DFT results

## Al6BAs7 (R3m), neutral As vacancy (site 4 of 7), 56-atom cell, from the pure elements
r²SCAN+D4 results
remark: doubtful: it includes the strain energy of another functional's geometry
formation energy: 4.37 eV